We ran LDA on Sc2SiS(11-20) (space group R-3m, #166) (film thickness 7.4 Å) and found that its work function is 4.1 eV.
We ran r²SCAN on LaRuIrB2(100) (space group I-4m2, #119) (film thickness 5.9 Å) and found that its work function is 4.1 eV.
When a neutral missing S atom (VS) (next to 1 Ti and 2 Zr) in a sheet of Zr2TiS6 (27-site supercell) is calculated with PBEsol (remark: doubtful), the work function is 5.3 eV.
We ran PBEsol on Ta4GaGeC2(11-20) (space group P-6m2, #187) (film thickness 7.9 Å) and found that its work function is 4.1 eV.
We ran GAM on InAlAsSb(100) (space group Pmmn, #59) (film thickness 17.5 Å) and found that its work function is 3.9 eV.
When NbPt4Pd2(100) (space group C2/m, #12) (film thickness 8.7 Å) is calculated with optPBE-vdW, the work function is 5.1 eV.
We ran PBEsol on ordered Ta1.5Nb0.5Mo(110) (space group P4/mmm, #123) (film thickness 6.8 Å) and found that its work function is 4.7 eV.
We ran r²SCAN on a (001) surface slab of CuSn2 (thickness ~12 Å, Sb replacing the outermost Sn atoms) (remark: doubtful) and found that its work function is 4.4 eV.
We ran PBEsol on Sc3Pt2Ag3(10-10) (space group P-62m, #189) (film thickness 18.8 Å) and found that its work function is 3.7 eV.
When MoCoNi2(001) (space group Cmcm, #63) (film thickness 8.3 Å) is calculated with TM, the work function is 5.2 eV.
We ran SG4 on ZnSnBi2(110) (space group I-42d, #122) (film thickness 9.1 Å) and found that its work function is 4.1 eV.
When Co2PtNi8(001) (space group C2/m, #12) (film thickness 16.1 Å) is calculated with BEEF-vdW, the work function is 4.5 eV.
We ran r²SCAN on ordered Fe2Ga0.5Al2.5(110) (space group P4/mmm, #123) (film thickness 8.2 Å) (remark: doubtful) and found that its work function is 4.5 eV.
When La2AsTe(110) (space group P4/mmm, #123) (film thickness 12.5 Å) is calculated with r2SCAN+SOC, the work function is 2.8 eV.
We ran PBEsol on the (100) surface of ScRh2Si2 (space group I4/mmm) (7.9 Å film) and found that its work function is 4.5 eV.
We ran r²SCAN on Mg3Rh2Zn4(001) (space group C2/m, #12) (film thickness 7.7 Å) and found that its work function is 3.2 eV.